First-principles data

We ran r²SCAN with HSE06 band edges on a V_O center in distorted-rutile niobium dioxide (space group I4_1/a) (Wyck. 16f, x/a = 0.12, y/b = 0.01, z/c = 0.26) (remark: further charges may be stable; The perfect crystal gains by a distortion that a defect or a carrier set off in another calculation, so it is probably unstable at 0 K, and these numbers are for the undistorted form) and found that its charge-state transition level (2+/+) referenced to the VBM is 0.50 eV, its charge-state transition level (2+/+) under the CBM is 1.00 eV, its charge-state transition level (+/0) referenced to the VBM is 0.87 eV and its charge-state transition level (+/0) under the CBM is 0.63 eV. When O on As's site next to a vacancy of As in zinc-blende AlAs (space group F-43m) is calculated with r²SCAN (remark: the host may rearrange around O_As–v_As(+2); O_As–v_As can rearrange into a lower defect; at or just beyond a band edge in HSE06), the charge-state transition level (4+/2+) referenced to the VBM is -0.32 eV. We ran HSE06 on interstitial H in ZnAl2Se4 (space group I-4) and found that its charge-state transition level (+/-) referenced to the VBM is 1.98 eV and its charge-state transition level (+/-) under the CBM is 1.32 eV. We ran DD-RSH-CAM on Si on Ga's site in CdGaSbSe (space group R3m) and found that its charge-state transition level (+/0) referenced to the VBM is 1.14 eV and its charge-state transition level (+/0) under the CBM is 0.00 eV. When a Fe_Te center in Bi2Te2O5(TeO3)2 (space group P2_1/c) (reduced coordinates (0.04, 0.16, 0.25), position 4e) is calculated with HSE06 (remark: further charges may be stable), the charge-state transition level (4+/+) referenced to the VBM is 0.65 eV, the charge-state transition level (4+/+) under the CBM is 3.41 eV, the charge-state transition level (+/0) referenced to the VBM is 0.67 eV, the charge-state transition level (+/0) under the CBM is 3.40 eV, the charge-state transition level (0/-) referenced to the VBM is 0.93 eV and the charge-state transition level (0/-) under the CBM is 3.14 eV. We ran HSE06 on Se on As's site in Ca3Ge2As4 (space group P21/c) (site 4e at 0.0 0.56 0.75) (remark: further charges may be stable) and found that its charge-state transition level (+/-) referenced to the VBM is 1.11 eV and its charge-state transition level (+/-) under the CBM is 0.11 eV. When a H_i center in Al2(CN2)3 (space group R-3c) is calculated with HSE06, the charge-state transition level (+/-) referenced to the VBM is 2.62 eV and the charge-state transition level (+/-) under the CBM is 1.55 eV. When a Mg_i center in Mg2NF (space group I4_1/amd) is calculated with DD-RSH-CAM (remark: further charges may be stable), the charge-state transition level (2+/0) referenced to the VBM is 4.04 eV and the charge-state transition level (2+/0) under the CBM is 0.84 eV. We ran r²SCAN with HSE06 band edges on a Be_i center in orthorhombic beryllium silicon nitride (remark: further charges may be stable) and found that its charge-state transition level (2+/+) referenced to the VBM is 4.03 eV, its charge-state transition level (2+/+) under the CBM is 2.47 eV, its charge-state transition level (+/0) referenced to the VBM is 4.63 eV and its charge-state transition level (+/0) under the CBM is 1.88 eV. When Cl vacancy in Sr2(CN2)Cl2 (space group C2/m) is calculated with HSE06, the charge-state transition level (+/0) referenced to the VBM is 3.80 eV, the charge-state transition level (+/0) under the CBM is 1.66 eV, the charge-state transition level (0/-) referenced to the VBM is 4.77 eV and the charge-state transition level (0/-) under the CBM is 0.70 eV. When a Co_Ta center in Bi7Ta3O18 (space group P1) (site 1a: 0.19 0.84 0.19) is calculated with HSE06, the charge-state transition level (2-/3-) referenced to the VBM is 1.24 eV and the charge-state transition level (2-/3-) under the CBM is 2.43 eV. When W on Hf's site next to a vacancy of Hf in HfZrO4 (space group Pc) (an ordered alloy) is calculated with PBE0 (remark: W_Hf–v_Hf can rearrange into a lower defect; a level of W_Hf–v_Hf may be missing), the charge-state transition level (2-/3-) referenced to the VBM is 4.26 eV. When a K_Ba center in Ba2HfSe2S2 (space group I4/mmm) is calculated with r²SCAN+rVV10 with HSE06 band edges (remark: further charges may be stable), the charge-state transition level (0/-) referenced to the VBM is 0.19 eV and the charge-state transition level (0/-) under the CBM is 1.21 eV. We ran r²SCAN+rVV10 with HSE06 band edges on Re on Mo's site in 2H-MoTe2 (space group P63/mmc) and found that its charge-state transition level (+/0) referenced to the VBM is 0.89 eV, its charge-state transition level (+/0) under the CBM is 0.30 eV, its charge-state transition level (0/-) referenced to the VBM is 1.16 eV and its charge-state transition level (0/-) under the CBM is 0.03 eV. We ran r²SCAN with HSE06 band edges on a Ho_Ca center in CaSi(BO3)2 (space group R-3) (remark: 4f levels left out) and found that its charge-state transition level (2-/3-) referenced to the VBM is 7.40 eV and its charge-state transition level (2-/3-) under the CBM is 0.45 eV. We ran r²SCAN+rVV10 with HSE06 band edges on Au vacancy in BaLaAuSeS2 (space group Cmcm) (remark: further charges may be stable) and found that its charge-state transition level (0/-) referenced to the VBM is 0.09 eV and its charge-state transition level (0/-) under the CBM is 2.34 eV. We ran r²SCAN+rVV10 with HSE06 band edges on an Ag_Y center in YAgTe2 (space group P-42_1m) (remark: further charges may be stable) and found that its charge-state transition level (0/-) referenced to the VBM is 0.02 eV, its charge-state transition level (0/-) under the CBM is 1.43 eV, its charge-state transition level (-/2-) referenced to the VBM is 0.08 eV and its charge-state transition level (-/2-) under the CBM is 1.37 eV. We ran r²SCAN with HSE06 band edges on F on Se's site in CuGa2AsSe2 (space group I-4m2) and found that its charge-state transition level (+/-) referenced to the VBM is 0.76 eV and its charge-state transition level (+/-) under the CBM is 0.12 eV. We ran r²SCAN with HSE06 band edges on La on Ca's site in CaCo2O4 (space group Pnma) (remark: further charges may be stable) and found that its charge-state transition level (+/0) referenced to the VBM is 2.51 eV and its charge-state transition level (+/0) under the CBM is 1.05 eV. We ran HSE06 on a H_i center in ordered CdTe0.5Se0.5 (space group P-4m2) and found that its charge-state transition level (+/0) referenced to the VBM is 1.34 eV and its charge-state transition level (+/0) under the CBM is 0.01 eV. We ran r²SCAN+rVV10 with HSE06 band edges on an In_Zn center in ZnBr2 (zinc dibromide) (space group I4_1/acd) and found that its charge-state transition level (+/0) referenced to the VBM is 2.80 eV, its charge-state transition level (+/0) under the CBM is 1.71 eV, its charge-state transition level (0/-) referenced to the VBM is 3.16 eV and its charge-state transition level (0/-) under the CBM is 1.36 eV. We ran r²SCAN with HSE06 band edges on a V_Be center in BeAl2SiN4 (space group I-42m) and found that its charge-state transition level (-/2-) referenced to the VBM is 2.56 eV and its charge-state transition level (-/2-) under the CBM is 2.12 eV. We ran HSE06 on interstitial Al in SrAl2S4 (space group Fddd) (remark: further charges may be stable) and found that its charge-state transition level (3+/+) referenced to the VBM is 1.62 eV, its charge-state transition level (3+/+) under the CBM is 3.20 eV, its charge-state transition level (+/-) referenced to the VBM is 3.27 eV and its charge-state transition level (+/-) under the CBM is 1.54 eV. We ran r²SCAN+rVV10 with HSE06 band edges on a Se_As center in CsAsSe2 (space group Pbca) and found that its charge-state transition level (0/-) referenced to the VBM is 0.97 eV and its charge-state transition level (0/-) under the CBM is 1.03 eV.